First-principles data

CuAuY2Sb4 (space group P-4m2, No. 115), biaxially strained by +3% in the (001) plane
functional: PET-MAD-S 1.6 (machine-learned potential)
elastic strain energy: 11.24 meV/atom
average in-plane stress (σxx + σyy)/2 (tensile > 0): 2.642 GPa

Co2Mn3O5 (space group R-3m, No. 166), biaxially strained by -1.5% in the (11-20) plane
functional: CHGNet 0.3.0 (machine-learned potential)
elastic strain energy: 2.174 meV/atom
average in-plane stress (σxx + σyy)/2 (tensile > 0): -2.187 GPa

Co4WNb (space group F-43m, No. 216), +3% strain applied along the [001] axis
functional: MACE-MPA-0 (machine-learned potential)
elastic strain energy: 7.016 meV/atom
uniaxial tensile stress (negative in compression): 5.968 GPa

TiLa2O5 (space group Pnma, No. 62), +1.6% strain applied along the [100] axis
functional: PBEsol
elastic strain energy: 1.401 meV/atom
uniaxial tensile stress (negative in compression): 1.929 GPa

MoTiHf2Si4 (space group Pm, No. 6), biaxially strained by -1% in the (001) plane
functional: SevenNet-l3i5 (machine-learned potential)
elastic strain energy: 2.064 meV/atom
average in-plane stress (σxx + σyy)/2 (tensile > 0): -2.114 GPa

Ta3LuO9 (space group P21/m, No. 11), biaxially strained by -1.5% in the (100) plane
functional: PBEsol
elastic strain energy: 5.713 meV/atom
average in-plane stress (σxx + σyy)/2 (tensile > 0): -4.787 GPa

ilmenite-type ZnGeO3 (space group R-3, No. 148), ε_biax = +1% in the (10-10) plane, all other strains zero
functional: PBE
elastic strain energy: 2.051 meV/atom
average in-plane stress (σxx + σyy)/2 (tensile > 0): 3.437 GPa

Ga2Al3As4Sb (space group R3m), +2.4% biaxial strain in the (10-10) plane
functional: PBE
elastic strain energy: 10.35 meV/atom
average in-plane stress (σxx + σyy)/2 (tensile > 0): 2.748 GPa

CoAgO2 (space group R-3m, No. 166), +3% shear deformation between [0001] and [11-20]
functional: PET-OMat-S+D3(BJ) (machine-learned potential)
elastic strain energy: 0.520 meV/atom
tangential stress: 0.623 GPa

BiHfBaNaO6 (space group F-43m, No. 216), -0.75% strain applied along the [110] axis
functional: CHGNet 0.3.0 (machine-learned potential)
elastic strain energy: -1.340 meV/atom
uniaxial tensile stress (negative in compression): -0.770 GPa

Ti2PbBaO6 (space group P4/mmm, No. 123), biaxially strained by -1.5% in the (001) plane
functional: PBEsol
elastic strain energy: 6.538 meV/atom
average in-plane stress (σxx + σyy)/2 (tensile > 0): -5.685 GPa

LaTa3O9 (space group C2/m), +2% uniaxial strain along [010], other dimensions held
functional: SevenNet-0 (machine-learned potential)
elastic strain energy: 5.098 meV/atom
uniaxial tensile stress (negative in compression): 5.572 GPa

InAl4P5 (space group R3m), -3% uniaxial strain along [0001], other dimensions held
functional: SevenNet-l3i5 (machine-learned potential)
elastic strain energy: 9.691 meV/atom
uniaxial tensile stress (negative in compression): -4.798 GPa

WC-type NbN (space group P-6m2), +1.5% biaxial strain in the (0001) plane
functional: MACE-MPA-0 (machine-learned potential)
elastic strain energy: 11.51 meV/atom
average in-plane stress (σxx + σyy)/2 (tensile > 0): 11.05 GPa

SiGe (space group Pmma, No. 51), +2.4% strain applied along the [001] axis
functional: rSCAN
remark: doubtful: it includes the strain energy of another functional's geometry
elastic strain energy: 7.922 meV/atom

Ru4Ge3Sn (space group R3), +1.6% biaxial strain in the (0001) plane
functional: PBEsol
elastic strain energy: 7.591 meV/atom
average in-plane stress (σxx + σyy)/2 (tensile > 0): 5.378 GPa

ZnCdSi2O6 (space group R3, No. 146), biaxially strained by +4.5% in the (0001) plane
functional: PBEsol
elastic strain energy: 54.00 meV/atom
average in-plane stress (σxx + σyy)/2 (tensile > 0): 18.84 GPa

monoclinic YLiO2, biaxially strained by +2.4% in the (001) plane
functional: PBE
elastic strain energy: 7.360 meV/atom
average in-plane stress (σxx + σyy)/2 (tensile > 0): 3.902 GPa

Ni5Pt4Fe2Mn (space group P4mm, No. 99), +3% strain applied along the [001] axis
functional: PET-OMat-S (machine-learned potential)
elastic strain energy: 5.612 meV/atom
uniaxial tensile stress (negative in compression): 4.907 GPa

SnPb4Se5 (space group I4/mmm, No. 139), +1.5% shear deformation between [100] and [001]
functional: GFN1-xTB (tight binding)
elastic strain energy: 0.281 meV/atom
tangential stress: 0.226 GPa

Ag2Se (space group Fm-3m, No. 225), biaxially strained by +1.2% in the (001) plane
functional: PBE
elastic strain energy: 0.058 meV/atom
average in-plane stress (σxx + σyy)/2 (tensile > 0): 0.142 GPa

Sc2AgNaTe2Se2 (space group P4/mmm, No. 123), +3.6% shear deformation between [110] and [001]
functional: PET-OMat-S (machine-learned potential)
elastic strain energy: 1.732 meV/atom
tangential stress: 0.638 GPa

MoWN2 (space group P3m1, No. 156), biaxially strained by -1% in the (10-10) plane
functional: PET-OMAD-S (machine-learned potential)
elastic strain energy: 3.846 meV/atom
average in-plane stress (σxx + σyy)/2 (tensile > 0): -6.373 GPa

W3S5Se, two-dimensional (2D) nanosheet, uniaxial ε = +2.25% along the shortest lattice translation
functional: Stillinger-Weber (force field)
elastic strain energy: 5.361 meV/atom
uniaxial stress (tension positive): 2.618 N/m